r²SCAN+rVV10 gives c-CeO<sub>2</sub>(100) (fluorite, Fm-3m, free-standing slab, 6 cation layers) (with 1 × (3 O → 2 N) substitution on each surface per 29 Å² cell) (remark: not checked against measurements) a surface energy (mean of both faces, relative to the crystal and free NH3 and H2O at 0 K) of 4.70 J/m², an energy relative to the bulk cubic (fluorite, Fm-3m) phase and free NH3 and H2O at 0 K of 1438.6 meV per cation, an energy change from the bare film (per 3 O replaced by 2 N, taking up NH3 and giving off H2O, negative if favorable) of 5.104 eV, a magnitude of the difference between its faces' vacuum levels of 0.00 eV and a change in ionisation energy from the bare film (from the bulk band edge, mean of both faces) of -1.97 eV.

LDA on r²SCAN+rVV10 geometries predicts that a freestanding Hf<sub>0.5</sub>Zr<sub>0.5</sub>O<sub>2</sub> membrane with (110) faces and 8 cation layers, derived from the polar oIII polymorph (Pca2_1) (peroxo species formed by adding 1 O to each surface of a 37 Å² cell, c-axis polarization, Hf and Zr occupying alternate cation planes) (remark: not checked against measurements) has a surface energy (mean of both faces, relative to the crystal and free O2 at 0 K) of 1.66 J/m², an energy relative to the bulk monoclinic (P21/c) phase and free O2 at 0 K of 519.2 meV per cation, an energy of the crystal that it was cut from relative to the bulk monoclinic (P21/c) phase of 43.9 meV per cation, an energy change from the bare film (per O added as a peroxide, taking up O2, negative if favorable) of -0.296 eV and a magnitude of the difference between its faces' vacuum levels of 0.01 eV.

r²SCAN on r²SCAN+rVV10 geometries gives an unsupported 6-cation-layer HfO<sub>2</sub> (001) slab cleaved from the antipolar Pbca phase (hkl for a 10.0 × 5.2 × 5.0 Å cell, ε<sub>biax</sub> = -1.5%, bare) (remark: not checked against measurements; it may have no barrier to the lower form; only metastable) a surface energy (mean of both faces, relative to the equally strained crystal) of 1.97 J/m², an energy relative to the bulk monoclinic (P21/c) phase without strain of 592.7 meV per cation and a magnitude of the difference between its faces' vacuum levels of 0.00 eV.